DFT results

crystal  space group  system  method  result  experiment
MoO3  Pm-3m  -  DFT-PBE  density 4.291 g/cm³; mean distance to the nearest neighbour 1.910 Å; lattice constant a 3.819 Å; mean distance from the Mo site to its 6 nearest neighbours 1.910 Å  MoO3 (orthorhombic, Pnma): density 4.69 g/cm³
NbSSe  P-6m2  P-6m2 order with 35% unlike pairs  PBE+D3(BJ)  density 5.868 g/cm³; mean distance to the nearest neighbour 2.516 Å; lattice constant a 3.358 Å; lattice constant c 23.64 Å  -
rhombohedral AuAgO8Br2  #160  at 3 GPa  PBE+D3(BJ)  density 4.633 g/cm³; mean distance to the nearest neighbour 1.786 Å; shortest distance from O to its first shell of neighbours 1.631 Å; longest distance from O to its first shell of neighbours 1.657 Å; change in volume -32.05 %  -
Ga2NP  P3m1  -  DFT-PBE  density 4.743 g/cm³; mean distance to the nearest neighbour 2.090 Å; lattice constant a 3.554 Å; lattice constant c 5.901 Å; mean distance from the Ga site to its first shell of neighbours 2.089 Å  -